the first transition state in the aqueous oxidation of the Si-Si bond of SiF3-SiH3 (a cluster model of silicon) by H2O2 with HF, 3 further explicit waters, etchant at 1 mol/L, its parts already together, multistep oxidation; at this point: Si-O forms and 2 H transfers
functional: B3LYP-D4/C-PCM
Si-Si distance (bond to the leaving group): 2.342 Å
magnitude of the imaginary frequency: 395 cm-1
Si-O distance (forming bond): 1.934 Å
angle between the forming bond and the bond to the leaving group: 91 degrees

the third transition state in the aqueous oxidation of the Si-Si bond of SiHF2-SiH3 (a cluster model of silicon) by ClO⁻, 3 further explicit waters, etchant at 1 mol/L, multistep oxidation; at this point: Si-O forms, Si-Si breaks and O-Cl breaks
functional: B3LYP-D4/C-PCM
Si-Si distance (bond to the leaving group): 2.446 Å
magnitude of the imaginary frequency: 345 cm-1

third transition state in the aqueous cleavage of the Si-Si bond of SiH(OSiH3)(SiH3)-SiH3 (a cluster model of silicon's native oxide) by HF2⁻ with NH4⁺, 3 further explicit waters, etchant at 1 mol/L, its parts already together, associative path; at this point: Si-F forms and 3 H transfers
functional: B3LYP-D4/C-PCM
Si-Si distance (bond to the leaving group): 3.927 Å
magnitude of the imaginary frequency: 918 cm-1
Si-F distance (forming bond): 2.511 Å
angle between the forming bond and the bond to the leaving group: 95 degrees

intermediate in the aqueous oxidation of the Si-Si bond of SiF2-Si on an edge of a ten-atom cage cut from silicon and capped with H, as on a (100) face (a cluster model of silicon) by H2O2 with HF, 3 further explicit waters, etchant at 1 mol/L, its parts already together, multistep oxidation; at this point: adduct
functional: B3LYP-D4/C-PCM
Si-Si distance (bond to the leaving group): 2.371 Å
Si-O distance (new bond): 1.856 Å
angle between the new bond and the bond to the leaving group: 86 degrees